compound	case	functional	remark	result
the aqueous cleavage of the Si-O bond of Si(CH3)(OH)2-OSiH3 (a cluster model of a low-k organosilicate) by NH2O⁻	3 further explicit waters, etchant at 1 mol/L, associative path	ωB97M-V/C-PCM//B3LYP-D4	this method missed its lab check; the change with temperature is unreliable	decadic logarithm of the Eyring–Polanyi rate per bond in s⁻¹ at 80 °C with etchant at 1 mol dm⁻³ 4.1
aqueous cleavage of the Si-Si bond of Si(SiH3)(PH2)(OH)-SiH3 (a cluster model of silicon with phosphorus) by F⁻	3 further explicit waters, etchant at 1 mol/L, associative path	ωB97M-V/C-PCM//B3LYP-D4	this method missed its lab check; the change with temperature is unreliable	decadic logarithm of the Eyring–Polanyi rate per bond in s⁻¹ at 80 °C with etchant at 1 mol dm⁻³ 2.6
Si(CH3)3–CH3 + OH⁻(aq) (Si–C cleavage, low-k SiCOH cluster model)	3 further explicit waters, etchant at 1 mol/L, direct path with no adduct	ωB97M-V/C-PCM//B3LYP-D4	this method missed its lab check; the change with temperature is unreliable; B3LYP-D4 and ωB97M-V disagree, so the saddle may be misplaced	decadic logarithm of the Eyring–Polanyi rate per bond in s⁻¹ at 80 °C with etchant at 1 mol dm⁻³ -14.3
aqueous cleavage of the Si-N bond of Si(OSi(OH)3)(OH)2-NHSiH3 (a cluster model of nitride with silica on it) by acid hydrolysis with H3O⁺	3 further explicit waters, etchant at 1 mol/L, associative path	PBE0-D3(BJ)/SMD//B3LYP-D4	this method missed its lab check; the change with temperature is unreliable; ωB97M-V's Si-N barriers are far below those from measured etch rates	decadic logarithm of the Eyring–Polanyi rate per bond in s⁻¹ at 80 °C with etchant at 1 mol dm⁻³ 5.1; decadic logarithm of the Eyring–Polanyi rate per bond in s⁻¹ at 160 °C with etchant at 1 mol dm⁻³ 4.3
the aqueous oxidation of the Ge-H bond of GeH(GeH3)2-H (a cluster model of germanium) by HOCl	3 further explicit waters, etchant at 1 mol/L, one-step oxidation	ωB97M-V/C-PCM//B3LYP-D4	this method missed its lab check; the change with temperature is unreliable; B3LYP-D4 and ωB97M-V disagree, so the saddle may be misplaced; ωB97M-V's barriers for Ge and SiGe are far above those from measured etch rates	decadic logarithm of the Eyring–Polanyi rate per bond in s⁻¹ at 80 °C with etchant at 1 mol dm⁻³ -9.1
acid hydrolysis of the P–F bond in [PH(O)2–F]⁻ by H3O⁺ in aqueous solution	3 further explicit waters, etchant at 1 mol/L, associative path	ωB97M-V/C-PCM//B3LYP-D4	this method missed its lab check; the change with temperature is unreliable; probably too high, as the hydronium must stay beside the bond	decadic logarithm of the Eyring–Polanyi rate per bond in s⁻¹ at 80 °C with etchant at 1 mol dm⁻³ 0.5; decadic logarithm of the Eyring–Polanyi rate per bond in s⁻¹ at 160 °C with etchant at 1 mol dm⁻³ 0.9
the aqueous cleavage of the Si-H bond of SiH(SiH3)2-H (a cluster model of silicon) by water	4 further explicit waters, in pure water, associative path	r²SCAN-D4/SMD//B3LYP-D4	this method missed its lab check; the change with temperature is unreliable	log₁₀(k_TST/s⁻¹) per bond (pure H₂O, 80 °C) -4.2; log₁₀(k_TST/s⁻¹) per bond (pure H₂O, 160 °C) -2.7
aqueous Si-H hydrolysis of the SiGe model cluster SiH(GeH3)2-H by H2O	3 further explicit waters, in pure water, direct path with no adduct	r²SCAN-D4/SMD//B3LYP-D4	this method missed its lab check; the change with temperature is unreliable	log₁₀(k_TST/s⁻¹) per bond (pure H₂O, 80 °C) -5.6; log₁₀(k_TST/s⁻¹) per bond (pure H₂O, 160 °C) -3.8
aqueous oxidation of the Si-Si bond of SiH(OSiH3)2-SiH3 (a cluster model of silicon's native oxide) by H2O2	3 further explicit waters, etchant at 1 mol/L, multistep oxidation	ωB97M-V/C-PCM//B3LYP-D4	this method missed its lab check; the change with temperature is unreliable	decadic logarithm of the Eyring–Polanyi rate per bond in s⁻¹ at 80 °C with etchant at 1 mol dm⁻³ -5.2
W–O bond cleavage in WO2(OH)-OWO2OH (a cluster model of WO3) by OH⁻ in aqueous solution	2 further explicit waters, etchant at 1 mol/L, hydrolysis	ωB97M-V/C-PCM//B3LYP-D4	this method missed its lab check; the change with temperature is unreliable; the metal has fewer neighbors than in many solids, so may react far more easily than its film; the metal may hold too few waters; ωB97M-V's barriers on metals are below measured ones; forms with a further bridge, which can be much lower, were left out	decadic logarithm of the Eyring–Polanyi rate per bond in s⁻¹ at 80 °C with etchant at 1 mol dm⁻³ 12.9
the aqueous cleavage of the Si-N bond of Si(NHSiH3)2(NH2)-NHSiH3 (a cluster model of silicon nitride) by water (helped by H3PO4)	3 further explicit waters, etchant at 1 mol/L, associative path	LC-ωPBE-D3(BJ)/SMD//B3LYP-D4	this method missed its lab check; the change with temperature is unreliable; probably overstates the barrier, as another protonated group would leave first; another path, with a much lower barrier, may be taken instead; ωB97M-V's Si-N barriers are far below those from measured etch rates	decadic logarithm of the Eyring–Polanyi rate per bond in s⁻¹ at 80 °C with etchant at 1 mol dm⁻³ 4.1; decadic logarithm of the Eyring–Polanyi rate per bond in s⁻¹ at 160 °C with etchant at 1 mol dm⁻³ 5.7
aqueous cleavage of the Si-O bond of SiF3-OB(OH)3⁻ (a cluster model of borosilicate glass) by water (helped by H3PO4)	3 further explicit waters, etchant at 1 mol/L, associative path	r²SCAN-D4/SMD//B3LYP-D4	this method missed its lab check; the change with temperature is unreliable	decadic logarithm of the Eyring–Polanyi rate per bond in s⁻¹ at 80 °C with etchant at 1 mol dm⁻³ 8.9; decadic logarithm of the Eyring–Polanyi rate per bond in s⁻¹ at 160 °C with etchant at 1 mol dm⁻³ 7.4